Computed values

compound & space group & system & theory & remark & VBM depth below vacuum [eV] & lab value \\
\hline
orthorhombic BiPO4 (bismuth phosphate) & Cmcm & (001) face, slab thickness = 7.2 Å & HSE06@PBE & - & 8.2 & - \\
In6Te3Se2S & - & sheet & WC & doubtful & 5.4 & - \\
rocksalt sodium fluoride(001) & Fm-3m & slab thickness = 9.0 Å & HSE06@PBE & - & 8.6 & - \\
Janus SSeSn & P3m1 & sheet, 1L & PBE+D3(BJ) & doubtful & 6.3 & - \\
AlN (aluminum nitride) & - & sheet & revPBE & - & 5.4 & - \\
rhombohedral AsClMg2(11-20) & R3m & slab thickness = 10.9 Å & PBEsol & - & 4.5 & - \\
CaCdAsBr & P-6m2 & (11-20) surface, 9.6 Å film & PBE+D3(BJ) & - & 4.5 & - \\
GaSb (gallium antimonide) & - & (10-10) film, thickness of about 11 Å, with substitution of the outermost Sb by P & PBE & - & 4.9 & - \\
rhombohedral Al2AsBi(11-20) & R3m & slab thickness = 8.6 Å & PBE & - & 4.7 & - \\
SnSe2 & I-42d & (110) surface, 17.8 Å film & PBE & - & 6.1 & - \\
hexagonal C2SiZr(11-20) & P6_3mc & slab thickness = 8.2 Å & PBE0@PBE & - & 4.4 & - \\
orthorhombic ordered Ge0.5Si0.5O2(010) & Cmmm & slab thickness = 12.2 Å & PBEsol & - & 7.8 & - \\
beta-gallium oxide(100) & - & slab thickness = 17.9 Å & LDA & - & 7.4 & - \\
Bi3SbSe3Te3 & - & sheet & HSE06 & doubtful & 5.8 & - \\
α-SnO & P4/nmm & sheet, 2 layers & optB88-vdW & - & 4.7 & SnO (P4/nmm): ionisation energy = 4.65 eV (film, p-type, measured in air, photoelectron spectroscopy in air) \\
monoclinic ordered LiCl0.75Br0.25(010) & C2/m & slab thickness = 9.1 Å & r2SCAN & - & 6.7 & - \\
tetragonal LaNbO4 (lanthanum niobate) & I4_1/a & (001) face, slab thickness = 5.9 Å & r2SCAN & - & 7.0 & - \\
AlBiGaSb & - & (11-20) film, film thickness ~9 Å, plane indexed on the ordered lattice & HSE06@PBE & - & 4.6 & - \\
wurtzite aluminum phosphide(10-10) & P6_3mc & slab thickness = 6.7 Å & BLYP & - & 5.5 & - \\
rhombohedral ordered GaTe0.5Se0.5 & R3m & sheet, 1L & optB86b-vdW & doubtful & 5.2 & - \\
orthorhombic BeS2TeZn2(010) & Imm2 & slab thickness = 5.9 Å & PBE+D3(BJ) & - & 4.9 & - \\
monoclinic ordered GeS0.5Te0.5(010) & Cm & slab thickness = 12.1 Å & HSE06 & - & 5.3 & - \\
BC8 tin(110) & - & 8.4 Å thick hydrogen-passivated film & PBE & - & 4.5 & - \\
orthorhombic Al3B2P5(100) & Imm2 & slab thickness = 5.4 Å & PBE & - & 5.3 & - \\